Simulation summary

## In interstitial near the amorphous HfO<sub>2</sub>/amorphous In<sub>3</sub>GaZn<sub>2</sub>O<sub>8</sub> interface, d = 0.5 Å into a-HfO<sub>2</sub> (interface 1), coordination 5 O for charge +3 and 5 O + 1 Zn for charge +1
HSE06 results
remark: one site in one model; one charge is only metastable; includes a wider rearrangement of the stack; the defect moves or rebonds away from this site; not converged with the cell's size; this method missed its lab check
+3/+1 trap level above the valence band edge of amorphous In<sub>3</sub>GaZn<sub>2</sub>O<sub>8</sub>: 2.35 eV
separation between the amorphous In<sub>3</sub>GaZn<sub>2</sub>O<sub>8</sub> conduction-band edge and the +3/+1 trap level, E<sub>C</sub> − E<sub>t</sub>: -0.09 eV
+3/+1 trap level above the valence band edge of amorphous HfO<sub>2</sub>: 2.77 eV
separation between the amorphous HfO<sub>2</sub> conduction-band edge and the +3/+1 trap level, E<sub>C</sub> − E<sub>t</sub>: 2.78 eV

## O interstitial near the amorphous Al<sub>2</sub>O<sub>3</sub>/amorphous In<sub>3</sub>GaZn<sub>2</sub>O<sub>8</sub> interface, depth 2.8 Å in a-In<sub>3</sub>GaZn<sub>2</sub>O<sub>8</sub> from interface 1, coordination: 1 In + 1 O + 1 Zn (q = +2), 1 Al + 2 In + 1 Zn (q = -2)
HISS results
remark: one site in one model; a metastable level in HSE06; the glass itself may hold the carrier; not converged with the cell's size; its depth differs with its charge; the same calculation in HSE06 missed its lab check
0/-1 trap level above the valence band edge of amorphous In<sub>3</sub>GaZn<sub>2</sub>O<sub>8</sub>: 2.93 eV